First-principles data

Compound  System  Theory  Remark  Ea relative to separately adsorbed reactants [eV]
step Rh(CH2CHCH2)3* + O* → Rh(CH2CHCH2)2(CH2CHCH)* + OH* on Rh(111) with a preadsorbed O coverage of 10.2 nm⁻²  1.57 nm² surface supercell  RPBE//rev-vdW-DF2  an adsorbed state may be short-lived  1.98
step CH3OH* + F* → CH3O* + HF* on Ru(0001) with a preadsorbed F coverage of 11.8 nm⁻²  1.02 nm² surface supercell  RPBE//rev-vdW-DF2  only an estimate, as no saddle converged  1.28
reaction Ru(EtCp)* + H* → Ru* + EtCpH* on Al/Ru-terminated RuAl(110)  EtCpH: 1-ethylcyclopentadiene  rev-vdW-DF2  this method missed its lab check; DFT didn't follow the whole path  2.12
reaction Ni(Me-amd)2* + H* → Ni(Me-amd)* + HMe-amd* on Al-terminated NiAl(100)  HMe-amd: N,N'-dimethylacetamidine, Me-amd: N,N'-dimethylacetamidinate  r2SCAN+rVV10//rev-vdW-DF2  the same calculation in rev-vdW-DF2 missed its lab check; a lower path, on which other bonds change too, may exist; the barrier may be far too high, as the path may not begin at the reactant's lowest pose  1.57
reaction Pt(CH3)3(Cp)* + O* → Pt(CH2)(CH3)2(Cp)* + OH* on Pt(111)  -  r2SCAN+rVV10//rev-vdW-DF2  the same calculation in rev-vdW-DF2 missed its lab check  1.52
TaCl5* + Al* → TaCl4* + AlCl* on Al-terminated Al3Ta(110) with an Al precoverage of 17.2 per nm²  1.4 nm² surface supercell  rev-vdW-DF2  this method missed its lab check on clean surfaces' barriers; an adsorbed state may be short-lived  0.17
the reaction Ir(CH2CHCHCH2)(Cp)* + O* → Ir(CH2CHCHCH2)* + cyclo[CH(O)CHCHCHCH]* on Ir(211) precovered with 7.7 O per nm²  1.82 nm² cell  optB88-vdW//rev-vdW-DF2  the same calculation in rev-vdW-DF2 missed its lab check on clean surfaces' barriers; the path's real top is probably higher; only an estimate, as no saddle converged  2.82
the reaction Zr(MeCp)2* + H* → Zr(MeCp)* + MeCpH* on Al-terminated D023-ZrAl3(110)  MeCpH: 1-methylcyclopentadiene  r2SCAN+rVV10//rev-vdW-DF2  the same calculation in rev-vdW-DF2 missed its lab check; the saddle is only one stage's, and another may be higher; DFT didn't follow the whole path; an earlier saddle may be higher  0.78
reaction Mo(N(CH3)2)4* + H* → Mo(N(CH3)2)3* + HN(CH3)2* on Mo(321)  -  r2SCAN+rVV10//rev-vdW-DF2  the same calculation in rev-vdW-DF2 missed its lab check; the barrier may be far too high, as the path may not begin at the reactant's lowest pose; only an estimate, as no saddle converged  1.05
Ta(CH3)NCl2(a) + H(a) → TaNCl2(a) + CH4(a) on an ε-TaN(10-11) slab terminated by N atoms  -  r2SCAN+rVV10//rev-vdW-DF2  the same calculation in rev-vdW-DF2 missed its lab check  1.82
conversion of adsorbed H2O2 and adsorbed chlorine into adsorbed OOH and adsorbed HCl on Co(0001)  -  RPBE//rev-vdW-DF2  only an estimate, as no saddle converged; a reactant or product has no intact minimum  1.50
the reaction MoBr4* + SiI3* → MoBr3* + SiBrI3* on Mo/Si-terminated tetragonal MoSi2(110)  -  rev-vdW-DF2  this method missed its lab check  1.17
conversion of adsorbed CH2CHCHO and adsorbed oxygen into adsorbed CH2CHCO and adsorbed OH on Ni(111)  -  RPBE//rev-vdW-DF2  -  1.44